{"compound": "m-HfO₂", "system": "C(O)–La(Hf), most stable configuration of each charge state", "method": "DD-r²SCAN", "remark": "the supercell may bias an open shell's anisotropy; not checked against measurements", "biaxial strain coefficient of the formation energy ((001) plane, tensile strain positive) in charge state -2, Fermi energy at the valence-band maximum [meV/%]": -433, "formation energy strain slope, uniaxial tension ∥ [100], q = -2, E_F − E_VBM = 0 [meV/%]": -200}
{"compound": "alpha-Al2O3", "space_group": "R-3c", "system": "interstitial Ta, in its lowest form at each charge", "method": "HSE06 hybrid DFT", "remark": "the same atoms are lower as another defect; a doubtful state; the supercell may bias an open shell's anisotropy; not checked against measurements", "biaxial strain coefficient of the formation energy ((001) plane, tensile strain positive) in charge state +4, Fermi energy at the valence-band maximum [meV/%]": -203, "formation energy strain slope, uniaxial tension ∥ [100], q = +4, E_F − E_VBM = 0 [meV/%]": -71}